Simulation summary

antipolar Pbca phase of Hf<sub>0.5</sub>Zr<sub>0.5</sub>O<sub>2</sub> with La and W substituted on 6.25% and 3.12% of the cation sites, respectively, zero stress, one Zr<sub>15</sub>Hf<sub>14</sub>La<sub>2</sub>WO<sub>64</sub> special quasirandom structure (SQS)
functional: r2SCAN meta-GGA
remark: not checked against measurements
energy relative to the polar Pca21 phase: -11.4 meV per formula unit

a-In-Zn-O (cation ratio In:Zn = 1:2), O atom (bonded to 1 In and 4 Zn; to 1 In and 3 Zn without the defect; 2.85 Å from the defect) at an O vacancy (charge +2; the missing O was bonded to 1 In and 3 Zn; nearest metals Zn at 1.9 Å, Zn at 2.3 Å, In at 2.3 Å, Zn at 2.6 Å and Zn at 2.9 Å)
functional: HSE06 on r2SCAN geometries
remark: such values missed their lab check; a learned potential made the glass; the sign means little, as η is near 1
quadrupole coupling C_Q of ¹⁷O: 2.54 MHz

AlN(10-10) slab whose top Al atoms each carry one NH<sub>2</sub> and whose top N atoms each carry one H, reaction NH2* + H2O2 → OOH* + NH3 (surface group's replacement), 0.93 nm² surface cell
functional: HSE06-D3(BJ)//r2SCAN+rVV10
computed gap of the thin slab with its surface states (before the step): 4.91 eV
highest occupied level of the slab (before the step, relative to vacuum): -5.93 eV
lowest unoccupied level of the slab (before the step, relative to vacuum): -1.01 eV

α-cristobalite SiO2(101) with 4.9 single silanols per nm², band of the Si-O stretch of O bonded to Hf and Si (mixed with the Hf-O stretch of O bonded to Hf and Si; the higher in wavenumber of 2 such; one mode per cell) at the reacting site after the step Hf-O-H* + SiMe3(NMe2) → Hf-O-SiMe3* + HNMe2 (earlier: HfCl4 binds at O-H and loses Cl as HCl, then H2O replaces the grafted group's Cl with OH, releasing HCl (three times)), 1.6 nm² cell
functional: DFT (PBEsol)
remark: another conformer than in r2SCAN+rVV10; the product may have lower forms
mean length of the stretching bonds: 1.621 Å

InGaZnO<sub>4</sub> in P2/m, W-N pair (W<sub>In</sub>–N<sub>O</sub>), Ga and Zn ordered in rows, charge +1, spin 1/2, on the In site with 6 O at a mean 2.19 Å and the O site with 1 Ga and 3 In at a mean 2.15 Å, about Cs symmetry, nucleus: W with 1 N at 1.80 Å and 5 O at 2.02 to 2.33 Å, part of the defect and with the most spin
functional: HSE06 hybrid DFT
remark: transition-metal guests' couplings missed their lab check; sensitive to the k-mesh; rough, as it's sensitive to the k-mesh; the orbital term is left out, and may be large; the isotropic part lacks core polarization; in a test radical the isotropic part was over 25% off the all-electron value
axial ¹⁸³W hyperfine coupling b (A∥ = a + 2b): -33.0 MHz

AuAl<sub>2</sub> in Fm-3m, free-standing [110] NW (diameter 0.47 nm), 4 atoms per unit cell, composition Al<sub>3</sub>Au
functional: r2SCAN meta-GGA
remark: partly reconstructed from the ideal cut
density of states at the Fermi level: 0.426 states/(eV atom)

polar orthorhombic (Pca21) HfO<sub>2</sub> with Ba on 6.25% of the cation sites and compensating vacancies on 3.12% of the O sites, (111)-oriented film, ε = -2% (biaxial), one Hf<sub>30</sub>Ba<sub>2</sub>O<sub>62</sub> special quasirandom structure, monodomain, x1 along the long cell axis, x3 along P referenced to fluorite
functional: DFT-LDA
remark: not checked against measurements
elastic constant C11: 414 GPa
elastic constant C22: 341 GPa
elastic constant C33: 333 GPa
elastic constant C23: 113 GPa
elastic constant C13: 133 GPa
elastic constant C12: 166 GPa

gas-phase dissociative ionization e⁻ + Y(NMe2)2(OH) → Y(NMe2)2⁺ + OH + 2 e⁻
functional: B2GP-PLYP-D3(BJ)//ωB97X-D3(BJ)
remark: not checked against measurements
thermochemical threshold energy at 0 K: 10.53 eV